Calculated properties

The reaction RuO4 → RuO3* + O* at a full inhibitor layer of 2,2,6,6-tetramethyl-3,5-heptanedione (enol) (bound by Hthd → C11H19O2* + ½ H2; 1.7 per nm²) on bare TiN(100) slab (1.78 nm² cell, gas at 10 Pa) was studied in transition-state theory on rev-vdW-DF2//r2SCAN+rVV10 (remark: not checked against measurements; from a constrained structure, not a true saddle; its electronic state is in doubt; no saddle was found; with estimated vibrations), where its log10 of the reaction probability per surface collision at 250 °C equals 0.0.